Simulation summary

Within ωB97M-V//PBE0-D3(BJ), the gas-phase reaction GaHI2 → GaI2 + H (remark: not checked against measurements) is found to have a bond dissociation enthalpy at 298 K of 299.9 kJ mol⁻¹, a G(products) − G(reactants) at 298 K and 1 bar of 265 kJ mol⁻¹, a G(products) − G(reactants) at 500 K and 1 bar of 241 kJ mol⁻¹ and a G(products) − G(reactants) at 700 K and 1 bar of 217 kJ mol⁻¹.
Within r²SCAN, a Zn atom (bonded to 4 O; 3.88 Å from the defect) at interstitial H (charge -1; as a hydroxyl; nearest metals In at 2.4 Å, Zn at 2.5 Å, In at 2.6 Å, Zn at 2.6 Å and Ga at 3.5 Å) in amorphous In-Ga-Zn oxide (In:Ga:Zn = 1:1:4) (remark: not checked against measurements; a learned potential made the glass; it may ionize in a larger cell; metals trap two of the electrons, and in HSE06 such forms are almost never as stable as charge +1; without the cell's charged background, about 0.2 eV higher per unit of positive charge; with the core hole its sign may differ) is found to have an initial-state contribution to the Zn 1s binding energy shift from the average over Zn atoms in the defect-free film of -0.38 eV and a ΔE_B(Zn 1s, initial state) with respect to the same site in the defect-free cell of -0.22 eV.
A Ga atom (bonded to 4 O; 3.58 Å from the defect) at an O vacancy holding one H (charge +1; as H on metal; the missing O was bonded to 3 In; nearest metals In at 1.8 Å, In at 2.2 Å, In at 2.3 Å, In at 3.2 Å and In at 3.6 Å) in amorphous InGaZnO_x (In/Ga/Zn molar ratio 10/1/1) was studied in r²SCAN (remark: such values missed their lab check; a learned potential made the glass; the sign means little, as η is near 1), where its ⁷¹Ga quadrupolar coupling constant C_Q equals 12.9 MHz and its quadrupolar asymmetry equals 0.93.
Oᵢ in ZrHfO₄ (space group Pc) (polar orthorhombic phase, Hf and Zr in alternate (001) planes, charge 0, at a 3-fold site of O, C1 symmetry, local vibrational mode: the only one, mainly a stretch of O-O) was studied in r²SCAN (remark: its lab check passed, but had no case like this; the structure may be metastable in r2SCAN), where its harmonic vibrational wavenumber equals 950 cm⁻¹, its ¹⁸O-labelled mode wavenumber in the harmonic approximation (label replacing the ¹⁶O of the defect) equals 921 cm⁻¹ and its harmonic wavenumber after ¹⁶O → ¹⁸O isotope substitution at an O site 1.45 Å from the defect O atom equals 927 cm⁻¹.
the reaction cyclo[CH2CH2CH2CHCH]* → cyclo[CH2CH2CHCHCH]* + H* on Si-terminated C49-TiSi2(021) (axes a < c < b) was studied in harmonic transition-state theory on r2SCAN+rVV10//rev-vdW-DF2 (remark: the same calculation in rev-vdW-DF2 missed its lab check on barriers), where its log10 of the rate constant of the forward reaction in s⁻¹ at 200 °C equals 0.5, its log10 of the rate constant of the forward reaction in s⁻¹ at 300 °C equals 2.8, its log10 of the rate constant of the forward reaction in s⁻¹ at 400 °C equals 4.4, its log10 of the reverse rate constant in s⁻¹ at 300 °C, per site at unit coverages equals 5.1 and its log10 of the reaction probability per incident gas molecule at 300 °C equals -2.9.
a free-standing (001) film of 6 cation layers cut from polar orthorhombic (Pca21) ZrO2 (polar axis c, 1×2 cell, with 2 × (OH⁻ added on the positive face and H⁺ added on the negative face), doped with 2 Al for Zr and 1 O vacancy per 53 Å² cell, dopants in the middle layers) was studied in LDA on r2SCAN+rVV10 geometries (remark: not checked against measurements; the doped film is only metastable), where its solution energy E_sol with respect to α-alumina and monoclinic ZrO₂ equals 1.105 eV per Al.
V_In in ZnGaInO₄ (space group P2/m) (Ga and Zn ordered in rows, charge 0, spin 1/2, on the In site with 6 O at a mean 2.19 Å, about C1 symmetry, nucleus: Ga with 4 O at 1.80 to 1.97 Å, 2.31 Å from the atom with the most spin) was studied in HSE06 (remark: the state is in doubt), where its C_Q(⁶⁹Ga) equals 34.5 MHz, its η_EFG equals 0.26, its spin-up minus spin-down electron count in the atom's Voronoi cell equals -0.002 electrons, its atomic s spin population ρ_s (PAW sphere) equals -0.001 electrons and its p contribution to the site's PAW-sphere spin magnetisation equals -0.001 electrons.
the reaction CH4* → CH3* + H* on Ru(0001) precovered with 6.9 CH3 per nm² (1.02 nm² cell) was studied in harmonic transition-state theory on RPBE//rev-vdW-DF2 (remark: the reactant is unbound in this method, so this means little), where its log10 of the rate constant of the forward reaction in s⁻¹ at 200 °C equals -1.1, its log10 of the rate constant of the forward reaction in s⁻¹ at 300 °C equals 0.9 and its log10 of the rate constant of the forward reaction in s⁻¹ at 400 °C equals 2.3.